Relaxed structures from a DFT study of these cases:
- bis(ethylcyclopentadienyl)ruthenium adsorbed on a full inhibitor layer of 1,3-diisopropylimidazol-2-ylidene (bound by IiPr → IiPr*; 1.3 per nm²) on bare Cu(111)
- the reaction Ru(EtCp)2 → C14H17Ru* + H* (by C-H scission; Ru(EtCp)2 = bis(ethylcyclopentadienyl)ruthenium) at a full inhibitor layer of 1,3-diisopropylimidazol-2-ylidene (bound by IiPr → IiPr*; 1.3 per nm²) on bare Cu(111)
- the reaction Ru(EtCp)2 → Ru(EtCp)* + EtCp* (Ru(EtCp)2 = bis(ethylcyclopentadienyl)ruthenium) at a full inhibitor layer of 1,3-diisopropylimidazol-2-ylidene (bound by IiPr → IiPr*; 1.3 per nm²) on bare Cu(111)
- bis(ethylcyclopentadienyl)ruthenium adsorbed on a full inhibitor layer of 1,3-diisopropylimidazol-2-ylidene (bound by IiPr → IiPr*; 1.3 per nm²), less one molecule per cell, on bare Cu(111)
- the reaction Ru(EtCp)2 → Ru(EtCp)* + EtCp* (Ru(EtCp)2 = bis(ethylcyclopentadienyl)ruthenium) at a full inhibitor layer of 1,3-diisopropylimidazol-2-ylidene (bound by IiPr → IiPr*; 1.3 per nm²), less one molecule per cell, on bare Cu(111)

They can include metastable forms and reference structures, such as a clean host or a free molecule. Learned potentials proposed many of the starting structures, and made any amorphous part.

A slab (C32Cu108H50N4Ru), relaxed in r2SCAN+rVV10 with the first 54 atoms held:
195
Lattice="13.0813 0 0 -6.5407 11.3288 0 0 0 30" pbc="T T F"
Cu 2.907 0 6
Cu 7.267 0 6
Cu 11.628 0 6
Cu 0.727 1.259 6
Cu 5.087 1.259 6
Cu 9.448 1.259 6
Cu -1.454 2.518 6
Cu 2.907 2.518 6
Cu 7.267 2.518 6
Cu 0.727 3.776 6
Cu 5.087 3.776 6
Cu 9.448 3.776 6
Cu -1.454 5.035 6
Cu 2.907 5.035 6
Cu 7.267 5.035 6
Cu -3.634 6.294 6
Cu 0.727 6.294 6
Cu 5.087 6.294 6
Cu -1.454 7.553 6
Cu 2.907 7.553 6
Cu 7.267 7.553 6
Cu -3.634 8.811 6
Cu 0.727 8.811 6
Cu 5.087 8.811 6
Cu -5.814 10.07 6
Cu -1.453 10.07 6
Cu 2.907 10.07 6
Cu 1.454 0 8.056
Cu 5.814 0 8.056
Cu 10.174 0 8.056
Cu -0.727 1.259 8.056
Cu 3.634 1.259 8.056
Cu 7.994 1.259 8.056
Cu 1.454 2.518 8.056
Cu 5.814 2.518 8.056
Cu 10.174 2.518 8.056
Cu -0.727 3.776 8.056
Cu 3.634 3.776 8.056
Cu 7.994 3.776 8.056
Cu -2.907 5.035 8.056
Cu 1.454 5.035 8.056
Cu 5.814 5.035 8.056
Cu -0.727 6.294 8.056
Cu 3.634 6.294 8.056
Cu 7.994 6.294 8.056
Cu -2.907 7.553 8.056
Cu 1.454 7.553 8.056
Cu 5.814 7.553 8.056
Cu -5.087 8.811 8.056
Cu -0.727 8.811 8.056
Cu 3.634 8.811 8.056
Cu -2.907 10.07 8.056
Cu 1.454 10.07 8.056
Cu 5.814 10.07 8.056
Cu 8.722 0.018 10.145
Cu 2.169 1.246 10.093
Cu 6.53 1.245 10.099
Cu -0.008 2.5 10.093
Cu 4.347 2.492 10.089
Cu 8.722 2.476 10.142
Cu 2.173 3.756 10.089
Cu 6.538 3.759 10.086
Cu 10.9 3.761 10.089
Cu 0 5.023 10.091
Cu 4.353 5.015 10.074
Cu 8.716 5.025 10.077
Cu -2.191 6.289 10.089
Cu 2.172 6.281 10.089
Cu 6.551 6.303 10.127
Cu -0.005 7.538 10.093
Cu 8.681 7.535 10.135
Cu 4.352 7.551 10.081
Cu -2.18 8.798 10.084
Cu 2.167 8.805 10.081
Cu -4.375 10.061 10.086
Cu 0 10.061 10.094
Cu 4.363 10.063 10.091
Cu -2.187 11.312 10.093
Cu 6.526 11.318 10.093
Cu 10.858 1.245 10.158
Cu 6.551 8.769 10.154
Cu 5.049 6.278 12.048
Cu 0.722 1.244 12.141
Cu 5.069 1.236 12.148
Cu -1.443 2.506 12.117
Cu 2.896 2.498 12.145
Cu 7.244 2.49 12.139
Cu 5.068 3.742 12.096
Cu 0.727 3.762 12.131
Cu 9.444 3.773 12.077
Cu -1.446 5.038 12.107
Cu 2.882 5.009 12.116
Cu 7.268 4.996 12.092
Cu 0.72 6.281 12.147
Cu 9.447 6.277 12.122
Cu -1.456 7.539 12.136
Cu 2.884 7.535 12.114
Cu -3.632 8.802 12.068
Cu 0.711 8.793 12.129
Cu 5.071 8.791 12.132
Cu -1.457 10.056 12.135
Cu 2.902 10.05 12.08
Cu 7.256 10.065 12.125
Cu -3.639 11.324 12.12
Cu 0.704 11.315 12.137
Cu 5.087 11.31 12.142
Cu 9.454 1.272 12.611
Cu 7.246 7.506 12.556
H 5.401 5.7 13.891
H -3.997 9.054 13.996
H 9.258 4.027 14.126
H 2.711 10.149 14.054
H -1.505 3.026 14.456
C 9.292 1.35 14.616
C 7.194 7.426 14.556
H -1.56 4.773 14.73
H 3.685 7.109 14.855
C 5.338 5.737 14.992
H 2.12 1.978 15.097
C -1.911 3.807 15.108
C 9.656 3.79 15.13
H 6.595 3.971 15.065
H 3.227 5.426 15.09
C -4.024 9.057 15.098
H -3.538 11.131 15.113
H 4.866 3.666 15.156
H -2.472 7.545 15.19
C 2.747 10.225 15.153
H 4.869 10.614 15.156
H -5.275 10.825 15.181
H 0.692 4.21 15.341
H 1.834 8.298 15.296
H 4.455 8.91 15.306
H -1.902 9.206 15.285
N 8.996 0.301 15.443
N 9.176 2.438 15.445
C 3.949 6.191 15.38
N 6.353 6.724 15.383
N 7.951 8.156 15.434
H 0.69 9.629 15.415
C 5.659 4.339 15.489
C -4.303 10.478 15.543
C -2.696 8.529 15.609
C 4.164 9.914 15.614
H 9.341 5.816 15.673
C 1.687 9.296 15.711
C 2.159 2.65 15.942
H -1.506 3.655 16.109
C 1.391 3.841 16.077
C 9.141 4.834 16.101
H 0.073 6.404 16.087
H 8.072 4.759 16.276
H 3.865 6.348 16.459
H 5.701 4.289 16.581
H -4.268 10.586 16.63
C 8.674 0.723 16.711
H 11.55 1.288 16.684
C 8.786 2.069 16.713
C 6.569 7.033 16.707
C 7.577 7.933 16.739
H -2.679 8.469 16.702
H 4.246 9.987 16.703
H 1.735 9.218 16.801
C 2.996 2.536 17.091
H 9.663 4.78 17.061
C -0.043 6.284 17.168
H 3.719 1.755 17.272
C 1.737 4.478 17.311
H -0.855 5.575 17.339
H 8.414 0.041 17.5
H 8.634 2.78 17.504
H 6.001 6.586 17.503
C 12.09 1.43 17.607
H 2.029 6.551 17.641
H -0.342 7.252 17.575
H 8.063 8.418 17.567
Ru 0.912 2.5 17.749
H -6.231 10.952 17.687
C 1.247 5.8 17.817
C 2.74 3.662 17.933
C -0.005 0.549 18.142
H -1.815 3.358 18.403
C -1.136 2.526 18.511
H 3.004 0.044 18.879
H 3.223 3.874 18.877
H 1.125 5.742 18.903
H -4.599 10.007 19.226
C 0.479 1.097 19.374
C -0.231 2.322 19.595
C -4.088 10.864 19.671
C 1.457 0.483 20.325
H -0.105 2.971 20.449
H -3.374 10.478 20.4
H 1.993 1.286 20.839
H -5.638 11.271 21.102

A slab (C32Cu108H50N4Ru), relaxed in r2SCAN+rVV10 with the first 54 atoms held:
195
Lattice="13.0813 0 0 -6.5407 11.3288 0 0 0 30" pbc="T T F"
Cu 2.907 0 6
Cu 7.267 0 6
Cu 11.628 0 6
Cu 0.727 1.259 6
Cu 5.087 1.259 6
Cu 9.448 1.259 6
Cu -1.454 2.518 6
Cu 2.907 2.518 6
Cu 7.267 2.518 6
Cu 0.727 3.776 6
Cu 5.087 3.776 6
Cu 9.448 3.776 6
Cu -1.454 5.035 6
Cu 2.907 5.035 6
Cu 7.267 5.035 6
Cu -3.634 6.294 6
Cu 0.727 6.294 6
Cu 5.087 6.294 6
Cu -1.454 7.553 6
Cu 2.907 7.553 6
Cu 7.267 7.553 6
Cu -3.634 8.811 6
Cu 0.727 8.811 6
Cu 5.087 8.811 6
Cu -5.814 10.07 6
Cu -1.453 10.07 6
Cu 2.907 10.07 6
Cu 1.454 0 8.056
Cu 5.814 0 8.056
Cu 10.174 0 8.056
Cu -0.727 1.259 8.056
Cu 3.634 1.259 8.056
Cu 7.994 1.259 8.056
Cu 1.454 2.518 8.056
Cu 5.814 2.518 8.056
Cu 10.174 2.518 8.056
Cu -0.727 3.776 8.056
Cu 3.634 3.776 8.056
Cu 7.994 3.776 8.056
Cu -2.907 5.035 8.056
Cu 1.454 5.035 8.056
Cu 5.814 5.035 8.056
Cu -0.727 6.294 8.056
Cu 3.634 6.294 8.056
Cu 7.994 6.294 8.056
Cu -2.907 7.553 8.056
Cu 1.454 7.553 8.056
Cu 5.814 7.553 8.056
Cu -5.087 8.811 8.056
Cu -0.727 8.811 8.056
Cu 3.634 8.811 8.056
Cu -2.907 10.07 8.056
Cu 1.454 10.07 8.056
Cu 5.814 10.07 8.056
Cu 8.727 0.011 10.143
Cu 2.172 1.249 10.089
Cu 6.531 1.25 10.094
Cu 10.858 1.24 10.148
Cu -0.005 2.505 10.083
Cu 4.347 2.496 10.089
Cu 8.724 2.474 10.146
Cu 2.177 3.76 10.093
Cu 6.537 3.76 10.086
Cu 10.895 3.763 10.081
Cu -0.001 5.023 10.088
Cu 4.355 5.02 10.084
Cu 8.715 5.027 10.084
Cu -2.197 6.29 10.09
Cu 2.171 6.28 10.096
Cu 6.546 6.304 10.137
Cu -0.009 7.532 10.09
Cu 4.351 7.547 10.091
Cu 8.678 7.537 10.144
Cu -2.184 8.796 10.085
Cu 2.17 8.802 10.084
Cu -4.372 10.058 10.084
Cu -0.002 10.056 10.084
Cu 4.363 10.057 10.095
Cu -2.184 11.314 10.088
Cu 6.524 11.32 10.089
Cu 6.546 8.767 10.151
Cu 2.908 0.002 12.105
Cu 0.723 1.248 12.126
Cu 5.07 1.24 12.146
Cu -1.442 2.503 12.083
Cu 7.247 2.491 12.145
Cu 5.066 3.745 12.1
Cu 0.726 3.765 12.128
Cu 9.438 3.776 12.087
Cu -1.447 5.04 12.096
Cu 2.888 5.012 12.134
Cu 7.271 4.997 12.092
Cu 5.052 6.28 12.084
Cu 9.444 6.279 12.14
Cu -1.459 7.538 12.142
Cu 2.886 7.531 12.131
Cu -3.625 8.801 12.087
Cu 0.71 8.783 12.109
Cu 5.07 8.79 12.148
Cu 2.908 10.04 12.098
Cu -1.461 10.054 12.126
Cu 7.255 10.068 12.099
Cu 0.696 11.314 12.101
Cu 5.082 11.305 12.145
Cu 2.895 2.501 12.151
Cu 0.719 6.279 12.152
Cu 9.445 1.25 12.579
Cu 7.252 7.524 12.568
H 10.532 3.548 13.934
H 5.988 5.315 13.951
H -4.496 9.574 13.96
H 1.756 10.406 14.013
C 9.386 1.329 14.583
C 7.313 7.444 14.57
H -0.327 3.869 14.842
H -0.712 2.149 14.876
H 4.217 6.742 14.9
C 10.659 3.46 15.027
H 3.791 5.029 15.032
C 5.901 5.401 15.048
H 1.622 0.346 15.052
C -4.505 9.576 15.063
C 1.768 10.431 15.115
H -2.59 10.51 15.127
H -2.233 5.571 15.222
H -2.514 8.75 15.177
H -0.076 9.357 15.191
H 3.696 9.455 15.202
H 6.716 10.675 15.198
H -0.274 11.111 15.235
C -0.972 3.12 15.309
H 5.623 3.3 15.261
H 2.307 8.364 15.257
N 9.806 2.336 15.413
H 7.315 3.785 15.364
H 9.189 5.01 15.411
C 4.478 5.799 15.388
N 6.816 6.485 15.413
N 7.929 8.316 15.426
N 8.85 0.42 15.452
C -3.067 9.619 15.541
C -5.325 10.772 15.518
H 1.673 2.791 15.599
C 6.3 4.065 15.649
C 10.228 4.776 15.646
C 2.689 9.327 15.607
C 0.338 10.283 15.597
H 1.799 5.906 15.893
H -0.763 3.094 16.382
C 2.228 3.03 16.494
H 0.361 5.163 16.534
H 4.35 5.901 16.47
H -2.998 9.661 16.632
H -5.287 10.905 16.602
C 9.541 2.053 16.733
H 6.211 4.06 16.739
H -2.72 4.788 16.732
C 7.108 6.763 16.729
C 7.814 7.915 16.736
H 2.739 9.305 16.699
H 0.276 10.239 16.689
C 8.935 0.846 16.757
H 3.441 1.181 16.824
C 1.369 5.48 16.809
C 3.173 2.178 17.141
C 2.173 4.276 17.201
H 9.808 2.72 17.533
H 6.79 6.125 17.534
H -4.837 8.475 17.549
H 8.559 0.265 17.58
H 0.66 7.382 17.554
H 12.241 1.138 17.869
C 1.291 6.554 17.885
H 2.278 6.962 18.113
C 3.711 2.886 18.258
C 3.1 4.178 18.292
Ru 1.567 2.665 18.549
H -5.947 10.383 18.565
C -0.327 1.591 18.706
H -3.523 11.022 18.724
H -1.139 3.687 18.751
H 0.871 6.149 18.809
H 4.447 2.512 18.955
H 3.29 4.946 19.027
C -0.492 2.933 19.174
C 0.632 0.932 19.541
C -5.535 10.813 19.483
H -3.819 9.478 19.556
C -4.036 10.549 19.564
C 0.37 3.111 20.3
H 7.042 10.293 20.308
C 1.065 1.883 20.521
H -3.611 10.962 20.48
H 0.484 4.018 20.876
H 1.789 1.701 21.301

A slab (C18Cu108H32N4), relaxed in r2SCAN+rVV10 with the first 54 atoms held:
162
Lattice="13.0813 0 0 -6.5407 11.3288 0 0 0 25" pbc="T T F"
Cu 2.907 0 6
Cu 7.267 0 6
Cu 11.628 0 6
Cu 0.727 1.259 6
Cu 5.087 1.259 6
Cu 9.448 1.259 6
Cu -1.454 2.518 6
Cu 2.907 2.518 6
Cu 7.267 2.518 6
Cu 0.727 3.776 6
Cu 5.087 3.776 6
Cu 9.448 3.776 6
Cu -1.454 5.035 6
Cu 2.907 5.035 6
Cu 7.267 5.035 6
Cu -3.634 6.294 6
Cu 0.727 6.294 6
Cu 5.087 6.294 6
Cu -1.454 7.553 6
Cu 2.907 7.553 6
Cu 7.267 7.553 6
Cu -3.634 8.811 6
Cu 0.727 8.811 6
Cu 5.087 8.811 6
Cu -5.814 10.07 6
Cu -1.453 10.07 6
Cu 2.907 10.07 6
Cu 1.454 0 8.056
Cu 5.814 0 8.056
Cu 10.174 0 8.056
Cu -0.727 1.259 8.056
Cu 3.634 1.259 8.056
Cu 7.994 1.259 8.056
Cu 1.454 2.518 8.056
Cu 5.814 2.518 8.056
Cu 10.174 2.518 8.056
Cu -0.727 3.776 8.056
Cu 3.634 3.776 8.056
Cu 7.994 3.776 8.056
Cu -2.907 5.035 8.056
Cu 1.454 5.035 8.056
Cu 5.814 5.035 8.056
Cu -0.727 6.294 8.056
Cu 3.634 6.294 8.056
Cu 7.994 6.294 8.056
Cu -2.907 7.553 8.056
Cu 1.454 7.553 8.056
Cu 5.814 7.553 8.056
Cu -5.087 8.811 8.056
Cu -0.727 8.811 8.056
Cu 3.634 8.811 8.056
Cu -2.907 10.07 8.056
Cu 1.454 10.07 8.056
Cu 5.814 10.07 8.056
Cu 8.73 0.013 10.142
Cu 2.172 1.247 10.09
Cu 6.532 1.25 10.092
Cu 10.862 1.242 10.148
Cu -0.004 2.504 10.085
Cu 4.347 2.495 10.085
Cu 8.727 2.475 10.147
Cu 2.177 3.76 10.092
Cu 6.538 3.76 10.085
Cu 10.895 3.763 10.083
Cu -0.002 5.023 10.088
Cu 4.354 5.02 10.081
Cu 8.716 5.026 10.084
Cu -2.198 6.29 10.09
Cu 2.171 6.282 10.095
Cu 6.543 6.303 10.137
Cu -0.011 7.533 10.089
Cu 4.351 7.547 10.091
Cu 8.675 7.536 10.148
Cu -2.188 8.795 10.087
Cu 2.17 8.804 10.085
Cu -4.372 10.056 10.087
Cu -0.004 10.057 10.084
Cu 4.364 10.058 10.095
Cu -2.185 11.313 10.089
Cu 6.526 11.319 10.09
Cu 6.544 8.766 10.153
Cu 0.724 1.247 12.13
Cu 5.071 1.24 12.141
Cu -1.436 2.509 12.088
Cu 2.896 2.5 12.145
Cu 7.25 2.49 12.141
Cu 5.065 3.743 12.093
Cu 0.727 3.765 12.13
Cu 9.439 3.779 12.096
Cu -1.448 5.041 12.097
Cu 2.886 5.013 12.129
Cu 7.27 4.997 12.09
Cu 0.716 6.28 12.147
Cu 5.044 6.277 12.085
Cu 9.44 6.278 12.14
Cu -1.463 7.54 12.14
Cu 2.883 7.534 12.132
Cu -3.634 8.797 12.097
Cu 0.709 8.785 12.108
Cu 5.065 8.791 12.148
Cu 2.91 10.046 12.101
Cu -1.464 10.052 12.128
Cu 7.255 10.064 12.103
Cu -3.635 11.326 12.111
Cu 0.702 11.317 12.095
Cu 5.087 11.306 12.143
Cu 9.464 1.27 12.582
Cu 7.23 7.511 12.577
H 5.776 5.352 13.947
H 10.878 3.442 13.963
H -4.606 9.56 14.008
H 1.658 10.549 13.999
C 9.466 1.371 14.587
C 7.21 7.405 14.581
H 7.348 3.81 15.02
C 5.809 5.336 15.05
H 5.698 3.204 15.126
C 10.861 3.442 15.065
H 9.313 4.96 15.094
C -4.611 9.535 15.11
C 1.657 10.571 15.102
H 6.215 0.09 15.181
H 1.544 0.309 15.231
H -0.441 2.222 15.211
H -0.142 3.96 15.176
H 3.73 4.824 15.174
H -2.12 5.575 15.171
H 4.039 6.56 15.238
H 2.017 8.463 15.22
H -2.621 8.706 15.207
H 3.493 9.434 15.221
H -0.268 9.656 15.163
H -2.694 10.468 15.188
H 6.62 10.65 15.221
N 8.854 0.503 15.449
N 9.981 2.326 15.425
N 6.697 6.444 15.414
N 7.826 8.265 15.449
C 6.372 3.991 15.475
C 10.301 4.778 15.522
C -0.808 3.187 15.565
C 4.404 5.586 15.572
C 2.468 9.384 15.596
C -3.172 9.57 15.585
C 0.214 10.549 15.565
C -5.439 10.71 15.603
H 6.463 3.908 16.561
H 10.234 4.844 16.611
C 9.688 2.056 16.743
H -0.764 3.208 16.658
H 4.371 5.544 16.664
C 6.995 6.703 16.732
H 2.488 9.34 16.689
H -3.1 9.596 16.676
H 0.133 10.526 16.655
H -5.466 10.75 16.695
C 8.978 0.907 16.758
C 7.706 7.85 16.754
H 10.01 2.693 17.547
H 6.675 6.059 17.532
H 8.556 0.351 17.575
H 8.132 8.399 17.575

A slab (C32Cu108H50N4Ru), relaxed in r2SCAN+rVV10 with the first 54 atoms held:
195
Lattice="13.0813 0 0 -6.5407 11.3288 0 0 0 30" pbc="T T F"
Cu 2.907 0 6
Cu 7.267 0 6
Cu 11.628 0 6
Cu 0.727 1.259 6
Cu 5.087 1.259 6
Cu 9.448 1.259 6
Cu -1.454 2.518 6
Cu 2.907 2.518 6
Cu 7.267 2.518 6
Cu 0.727 3.776 6
Cu 5.087 3.776 6
Cu 9.448 3.776 6
Cu -1.454 5.035 6
Cu 2.907 5.035 6
Cu 7.267 5.035 6
Cu -3.634 6.294 6
Cu 0.727 6.294 6
Cu 5.087 6.294 6
Cu -1.454 7.553 6
Cu 2.907 7.553 6
Cu 7.267 7.553 6
Cu -3.634 8.811 6
Cu 0.727 8.811 6
Cu 5.087 8.811 6
Cu -5.814 10.07 6
Cu -1.453 10.07 6
Cu 2.907 10.07 6
Cu 1.454 0 8.056
Cu 5.814 0 8.056
Cu 10.174 0 8.056
Cu -0.727 1.259 8.056
Cu 3.634 1.259 8.056
Cu 7.994 1.259 8.056
Cu 1.454 2.518 8.056
Cu 5.814 2.518 8.056
Cu 10.174 2.518 8.056
Cu -0.727 3.776 8.056
Cu 3.634 3.776 8.056
Cu 7.994 3.776 8.056
Cu -2.907 5.035 8.056
Cu 1.454 5.035 8.056
Cu 5.814 5.035 8.056
Cu -0.727 6.294 8.056
Cu 3.634 6.294 8.056
Cu 7.994 6.294 8.056
Cu -2.907 7.553 8.056
Cu 1.454 7.553 8.056
Cu 5.814 7.553 8.056
Cu -5.087 8.811 8.056
Cu -0.727 8.811 8.056
Cu 3.634 8.811 8.056
Cu -2.907 10.07 8.056
Cu 1.454 10.07 8.056
Cu 5.814 10.07 8.056
Cu 0.007 0.015 10.133
Cu 6.535 1.247 10.074
Cu 10.868 1.233 10.115
Cu 0.002 2.484 10.097
Cu 4.33 2.498 10.086
Cu 8.74 2.478 10.122
Cu 2.17 3.738 10.114
Cu 6.536 3.76 10.073
Cu 10.9 3.769 10.072
Cu 0.005 5.005 10.107
Cu 4.349 5.022 10.062
Cu 8.712 5.026 10.074
Cu -2.197 6.298 10.078
Cu 2.162 6.286 10.079
Cu 6.542 6.307 10.131
Cu -0.014 7.542 10.089
Cu 8.674 7.544 10.135
Cu 4.343 7.552 10.079
Cu -2.184 8.805 10.091
Cu 2.161 8.81 10.083
Cu 6.549 8.779 10.149
Cu -4.365 10.074 10.097
Cu -0.013 10.059 10.099
Cu 4.359 10.063 10.082
Cu -2.185 11.307 10.086
Cu 8.719 0.021 10.156
Cu 2.167 1.239 10.166
Cu 11.573 2.495 12.045
Cu 5.102 1.289 12.085
Cu 7.3 2.495 12.082
Cu 0.708 3.733 12.139
Cu 5.079 3.769 12.062
Cu 9.438 3.768 12.08
Cu -1.478 5.048 12.089
Cu 2.879 5.028 12.079
Cu 7.264 5 12.09
Cu 0.71 6.281 12.139
Cu 5.022 6.278 12.059
Cu 9.423 6.282 12.107
Cu -1.466 7.533 12.129
Cu 2.87 7.542 12.12
Cu -3.649 8.795 12.077
Cu 0.713 8.778 12.128
Cu 5.056 8.802 12.105
Cu -5.807 10.071 12.121
Cu 2.883 10.055 12.096
Cu 0.703 11.314 12.128
Cu 5.081 11.307 12.106
Cu -1.455 10.031 12.203
Cu -3.573 11.307 12.217
Cu 0.747 1.264 12.346
Cu 2.94 2.484 12.253
Cu 7.146 7.473 12.583
Cu 9.49 1.246 12.7
H -0.043 3.521 13.853
H -4.031 8.487 13.965
C 0.68 2.718 14.143
H 10.308 3.734 14.057
H 4.533 6.256 14.107
H 6 4.299 14.242
Ru 4.691 0.218 14.286
H 2.798 10.074 14.252
H 0.966 11.014 14.356
H 6.721 2.252 14.552
H 2.391 4.071 14.623
C 6.938 7.271 14.589
H 5.276 10.278 14.572
C 9.766 1.292 14.706
H 12.226 1.186 14.751
H 4.402 3.808 14.8
H 7.972 4.02 14.796
H 4.659 8.648 14.78
H -5.322 10.35 14.792
C 1.794 3.226 14.928
H 8.861 5.525 14.924
C 6.687 0.053 14.955
C 0.07 1.694 14.981
C 5.254 4.448 15.03
C 6.27 1.421 15.07
C 10.074 3.772 15.134
C 4.857 5.898 15.099
H -1.976 8.509 15.079
C -4.09 8.609 15.06
H -3.63 10.741 15.119
C 4.654 9.649 15.214
C 8.777 4.519 15.334
H -1.488 5.277 15.264
C 3.227 10.153 15.264
N 6.04 6.685 15.445
N 7.86 7.786 15.447
C -4.448 10.039 15.369
N 9.908 2.375 15.53
H -2.757 6.986 15.474
N 9.739 0.247 15.594
H 2.772 5.888 15.61
C -2.802 8.062 15.629
H 2.029 8.437 15.74
C -0.668 10.599 15.832
C -1.833 4.424 15.854
C 5.203 1.462 16.017
H -0.996 3.734 15.965
H 5.693 4.144 15.984
H -0.574 9.539 15.993
C 1.844 2.548 16.122
C 3.724 6.123 16.089
C 0.765 1.604 16.171
C 2.376 9.345 16.235
H 5.099 9.603 16.213
H 4.645 2.327 16.328
H 8.518 4.586 16.395
H 3.688 7.156 16.423
H -4.659 10.165 16.43
C 4.976 0.149 16.512
H 1.507 9.908 16.563
H -2.678 8.266 16.696
H -2.123 4.796 16.842
C 6.41 6.835 16.762
C 7.561 7.542 16.764
C 9.83 0.674 16.898
C 9.93 2.02 16.855
H 2.55 2.728 16.925
H 3.819 5.474 16.963
H 12.541 0.245 17.14
H 2.949 9.055 17.119
C 0.352 0.828 17.383
H 3.204 0.457 17.632
H 10.024 2.744 17.643
H 5.832 6.432 17.573
H 8.18 7.887 17.573
H 1.116 0.104 17.688
H -2.756 10.128 17.661
C -2.435 11.17 17.683
H 3.282 11.323 17.73
H -0.696 2.477 18.331
C 0.064 1.735 18.581
H 0.962 2.278 18.883
C 4.85 0.12 18.992
H 5.159 1.166 19.045
H -0.791 10.834 19.065
H -0.284 1.157 19.441
H -2.324 11.235 19.855
